r²SCAN with semicore states predicts that an In atom (bonded to 6 O at 2.08 to 2.48 Å) in amorphous multicomponent oxide with In, Ga and Zn cations in a mole ratio of 2:1:3 (pristine, quenched model 6) (remark: such values missed their lab check, which had only other elements; a learned potential made the glass) has a quadrupole coupling C_Q of ¹¹⁵In of -216 MHz.

LDA + Kubo-Greenwood on PBEsol geometries predicts that randomly placed Cu atoms on Ni sites in NiSi (space group #62) (6.2 defects per 100 lattice sites, i.e. 12% of the Ni sublattice, static lattice, directionally averaged) (remark: the extrapolation to zero broadening is over 20% unsure) has a residual resistivity of 8.7 μΩ cm and a residual resistivity per defect concentration of 1.4 μΩ cm per % of sites.

HSE06-D3(BJ)//r²SCAN+rVV10 with a ωB97M-V cluster correction predicts that the reaction PH3(g) → PH2* + H* (dissociative adsorption) at the two atoms of one dimer (bare C and bare C) on otherwise H-covered diamond(001)-2×1 (1.01 nm² cell) (remark: not checked against measurements) has an adsorption energy before reaction (negative if bound) of -0.26 eV and a reaction energy (from the separated reactants to the product) of -3.32 eV.

one-shot HSE06 on r²SCAN+rVV10 orbitals and geometries predicts that a free-standing (-111) slab of monoclinic (P21/c) Hf0.5Zr0.5O2 with 6 cation layers (plane-by-plane Hf–Zr alternation, no passivation, In_Hf ×2 and V_O ×1 per 44 Å², dopants in the second cation plane) (remark: the same calculation in r2SCAN+rVV10 missed its lab check; includes a move of the O vacancy to the surface) has a segregation energy from the film's middle (negative if favorable) of -0.260 eV per In.

HSE06 hybrid DFT predicts that the B_Sb defect in ordered Ga0.5Al0.5Sb (space group #115) (ordered alloy) (remark: a further charge may be stable) has a highest stable charge of 0.00 e and a lowest stable charge of -2 e.

HSE06 ΔSCF on r²SCAN+rVV10 geometries predicts that a C atom (in C4H10AlO; bonded to 3 H and Al) of reacted AlMe2(OiPr) (split into C4H10AlClO (with Cl from the slab, with no bond to the surface) and CH3 (on Si)) on Si(111), with one Cl on each top Si atom (coverage 0.87 per nm²) (remark: its lab check passed, but had no case like this; other products may be lower) has a core-level C 1s binding energy (from the vacuum level of the adsorbate-free surface, calibrated to one measured line) of 288.96 eV.

LAK on r²SCAN geometries predicts that a Zn atom (bonded to 3 O and 1 H; to 4 O without the defect; 1.67 Å from the defect) at an O vacancy holding one H (charge +1; as H on metal; the missing O was bonded to 1 Ga and 3 Zn; nearest metals Zn at 2.0 Å, Zn at 2.2 Å, Ga at 2.3 Å, Zn at 2.7 Å and Zn at 3.3 Å) in amorphous multicomponent oxide with In, Ga and Zn cations in a mole ratio of 2:1:2 (remark: such values missed their lab check; a learned potential made the glass) has a quadrupole coupling C_Q of ⁶⁷Zn of -16.5 MHz.

r²SCAN+rVV10//rev-vdW-DF2 gives Ni(tmeda)(C2H5)Cl(ads) + H(ads) → Ni(tmeda)Cl(ads) + C2H6(ads) on Ni(111) (tmeda: tetramethylethylenediamine) (remark: the same calculation in rev-vdW-DF2 missed its lab check; the barrier may be far too high, as the path may not begin at the reactant's lowest pose; only an estimate, as no saddle converged; further bonds break past the saddle) an activation barrier from the separately adsorbed reactants of 0.49 eV.

r²SCAN with semicore states predicts that an In atom (bonded to 6 O at 2.09 to 2.44 Å) in amorphous In-Zn oxide (In:Zn = 2:1) (defect-free, quenched sample 8) (remark: such values missed their lab check, which had only other elements; a learned potential made the glass) has a quadrupole coupling C_Q of ¹¹⁵In of 292 MHz.

r2SCAN meta-GGA gives an In atom (bonded to 6 O; 3.64 Å from the defect) at an O vacancy holding one H (charge +1; as H on metal; the missing O was bonded to 2 In and 2 Zn; nearest metals Zn at 1.9 Å, In at 2.1 Å, In at 2.2 Å, Zn at 2.3 Å and Zn at 3.0 Å) in amorphous In-Zn oxide (In:Zn = 1:1) (remark: not checked against measurements; a learned potential made the glass; without the cell's charged background, about 0.2 eV higher per unit of positive charge; with the core hole its sign may differ) an initial-state In 1s binding-energy shift (relative to its element's mean in the defect-free film) of -0.30 eV and an initial-state In 1s binding-energy shift (relative to the same atom without the defect) of -0.02 eV.

DFT (PBEsol) predicts that the band of the antisymmetric C-H stretch of CH3 bonded to Si (4 modes per cell) at the reacting site after the step O-H* + SiMe3(OEt) → O-SiMe2(OEt)* + CH4 on amorphous SiO2 with 4.1 OH per nm² (1.5 nm² cell) (remark: one small patch, and a learned potential made the glass; the product may have lower forms) has a mean length of the stretching bonds of 1.103 Å.

r²SCAN with half a core hole predicts that an O atom (neighbours In at 2.09 Å (which has 6 O), In at 2.11 Å (6 O), In at 2.19 Å (5 O); 3.45 Å from the defect) at an O vacancy (charge 0; the missing O was bonded to 4 In; nearest metals In at 2.1 Å, In at 2.2 Å, In at 2.6 Å, In at 2.7 Å and Zn at 3.3 Å) in amorphous oxide of In and Zn in the atomic ratio 5:1 (remark: such values missed their lab check; a learned potential made the glass; the structure isn't a minimum in HSE06) has a shift of the onset of the O K-edge absorption (relative to the same atom without the defect) of -0.53 eV and a shift of the centroid of the O K-edge absorption (relative to the same atom without the defect) of 0.35 eV.

HSE06 hybrid DFT gives Mo_In-N_O in c-In2O3 (charge +1, spin 1/2, on the In site with 6 O at a mean 2.19 Å, about C1 symmetry, nucleus: O with 1 Mo at 2.00 Å and 3 In at 2.27 Å, 2.0 Å from the atom with the most spin) an isotropic ¹⁷O hyperfine coupling a of -2.63 MHz, an axial ¹⁷O hyperfine coupling b (A∥ = a + 2b) of -6.09 MHz, a quadrupole coupling eQVzz/h of ¹⁷O of 2.08 MHz, a field-gradient asymmetry η of 0.51, a net spin on the atom (in its Voronoi cell) of 0.047 electrons and a net p spin on the atom (in its PAW sphere) of 0.020 electrons.

HSE06 on r²SCAN geometries predicts that 3C-SiC (space group F-43m) doped with 3.0×10²¹ cm⁻³ Se occupying 6.25% of the C sites (non-SOC calculation, ordered array of neutral impurities, host at its undoped r2SCAN lattice constants) (remark: not checked against measurements) has a number of free electrons per dopant of 2 and a calculated band gap of the undoped host of 2.223 eV.

HSE06 hybrid DFT predicts that the I_S defect in rhombohedral MoS2 (site 3a, first coordination shell 3 × Mo, average site–Mo distance 2.40 Å) (remark: a charge may not be stable; this method missed its lab check) has a lowest stable charge of -1 e.

r²SCAN + harmonic transition-state theory predicts that S migration by the interstitial mechanism in TiAlN2 (space group I41/amd) (at rest S takes a site of N and pushes that atom out, in the fastest direction, within the (001) plane, under 1 bar of S2, as if the solution stayed dilute and no compound formed) (remark: not checked against measurements; the small cell strains the interstitial, raising its energy; the small cell strains the saddle, raising its energy; one saddle of the network is mostly a move of host atoms, with an assumed prefactor; a lower path may have been missed) has a log10 of the permeability in atoms/(m s) (100 °C) of -107.9, a log10 of the permeability in atoms/(m s) (400 °C) of -52.3 and a log10 of the permeability in atoms/(m s) (800 °C) of -26.3.